planar-constrained hexagonal h-AlN with 33.3% of the cations replaced by Mg and 16.7% by Ta (zero external stress, random alloy modelled by one Al24Mg16Ta8N48 SQS) was studied in DFT (PBEsol) (remark: not checked against measurements), where its energy relative to the wurtzite phase equals -31.8 meV per formula unit.

Within DFT (PBEsol), layered hexagonal GaN doped with 33.3 cat% Gd, held flat (zero external stress, random alloy modelled by one Ga32Gd16N48 SQS) (remark: not checked against measurements) is found to have an energy relative to the wurtzite phase of 252.4 meV per formula unit.

Within DFT (r2SCAN), planar-constrained hexagonal h-GaN with 8.33% of the cations replaced by Zn and 8.33% by Hf (zero external stress, random alloy modelled by one Ga40Zn4Hf4N48 SQS) (remark: not checked against measurements) is found to have an energy relative to the wurtzite phase of 369.9 meV per formula unit.

Ga-doped rocksalt Al0.75Sc0.25N with 33.3% of the cation sites substituted (zero external stress, random alloy modelled by one Al20Ga16Sc12N48 SQS) was studied in DFT (PBEsol) (remark: the same calculation in r2SCAN+rVV10 missed its lab check), where its energy relative to the wurtzite phase equals 254.9 meV per formula unit.

Within DFT (LDA), layered hexagonal Al0.75Sc0.25N doped with 8.33 cat% Y, held flat (zero external stress, random alloy modelled by one Al32Sc12Y4N48 SQS) (remark: not checked against measurements) is found to have an energy relative to the wurtzite phase of 79.0 meV per formula unit.

zinc blende AlN co-doped with 12.5% Be and 12.5% Si on the cation sites (zero external stress, random alloy modelled by one Al36Be6Si6N48 SQS) was studied in HSE06 on r2SCAN+rVV10 geometries (remark: not checked against measurements), where its energy relative to the wurtzite phase equals 9.2 meV per formula unit.

Within DFT (LDA), Sc-doped rocksalt AlN with 33.3% of the cation sites substituted (zero external stress, random alloy modelled by one Al32Sc16N48 SQS) (remark: the same calculation in r2SCAN+rVV10 missed its lab check) is found to have an energy relative to the wurtzite phase of 3.3 meV per formula unit.

Sc-doped rocksalt GaN with 29.2% of the cation sites substituted (zero external stress, random alloy modelled by one Ga34Sc14N48 SQS) was studied in DFT (LDA) (remark: the same calculation in r2SCAN+rVV10 missed its lab check), where its energy relative to the wurtzite phase equals 379.1 meV per formula unit.

layered hexagonal Al0.83Sc0.17N doped with 4.17 cat% La, held flat (zero external stress, random alloy modelled by one Al38Sc8La2N48 SQS) was studied in DFT (PBEsol) (remark: not checked against measurements), where its energy relative to the wurtzite phase equals 159.6 meV per formula unit.

Within DFT (PBEsol), Zn-doped zincblende Al0.75Sc0.25N (6.25% cation substitution) with charge-compensating vacancies on 2.08% of the N sites (zero external stress, random alloy modelled by one Al33Sc12Zn3N47 SQS) (remark: not checked against measurements) is found to have an energy relative to the wurtzite phase of 88.7 meV per formula unit.

layered hexagonal (held flat) Al0.75Sc0.25N with Ca on 2.08% of the cation sites and Zr on 2.08% of the cation sites (stress-free, one quasi-random Al34Sc12ZrCaN48 cell) was studied in r2SCAN+rVV10 (remark: not checked against measurements), where its energy relative to the wurtzite phase equals 113.8 meV per formula unit.

Within r2SCAN+rVV10, layered hexagonal (held flat) GaN with Ca on 4.17% of the cation sites and Ti on 4.17% of the cation sites (stress-free, one quasi-random Ga44Ca2Ti2N48 cell) (remark: not checked against measurements) is found to have an energy relative to the wurtzite phase of 421.4 meV per formula unit.